Q: What does r2SCAN meta-GGA give for cubic BaSrCuAg (space group F-43m) (fixed BaSrPdAg cell)?
A: The electron-phonon coupling constant λ is 0.491 and the electrons' mean free path at 300 K is 5.064 nm.

Q: What does r2SCAN meta-GGA give for cubic LuZn (space group Pm-3m) (fixed ZrZn cell)?
A: The electron-phonon coupling constant λ is 0.462 and the electrons' mean free path at 300 K is 4.282 nm.

Q: What does DFT (PBEsol) give for orthorhombic Zr₃MoW₂Si₃ (space group Amm2) (remark: doubtful)?
A: The electron-phonon coupling constant λ is 0.882 and the electrons' mean free path at 300 K is 1.417 nm.

Q: What does r2SCAN meta-GGA give for FeB-type TiSi (space group Pnma) (+0.5% (001) biaxial strain)?
A: The electron-phonon coupling constant λ is 0.124 and the electrons' mean free path at 300 K is 15.19 nm.

Task: estimate the r2SCAN meta-GGA result for YTiB4 (space group Immm) (on the lattice of YZrB4).
Answer: electron-phonon coupling constant λ 0.346 and electrons' mean free path at 300 K 8.610 nm

Task: estimate the r2SCAN meta-GGA result for TiIr6Rh (space group Fm-3m).
Answer: electron-phonon coupling constant λ 0.368 and electrons' mean free path at 300 K 7.858 nm

Q: What does r2SCAN meta-GGA give for Y4NO3 (space group Pm-3m)?
A: The electron-phonon coupling constant λ is 0.760 and the electrons' mean free path at 300 K is 4.613 nm.

Q: What does DFT (PBEsol) give for orthorhombic PdNiSi₂ (space group Pmn2₁) (fixed CoNiSi₂ cell)?
A: The electron-phonon coupling constant λ is 0.360 and the electrons' mean free path at 300 K is 9.822 nm.

Q: What does r2SCAN meta-GGA give for L12 PdCu3 (space group Pm-3m)?
A: The electron-phonon coupling constant λ is 0.130 and the electrons' mean free path at 300 K is 31.65 nm.

Q: What does r2SCAN meta-GGA give for VW (space group Fd-3m)?
A: The electron-phonon coupling constant λ is 0.471 and the electrons' mean free path at 300 K is 7.707 nm.

Task: estimate the r2SCAN meta-GGA result for orthorhombic Mo₃Rh₅ (space group Amm2).
Answer: electron-phonon coupling constant λ 0.539 and electrons' mean free path at 300 K 4.339 nm

Q: What does DFT (PBEsol) give for TaTiW2 (space group Fm-3m)?
A: The electron-phonon coupling constant λ is 0.668 and the electrons' mean free path at 300 K is 4.951 nm.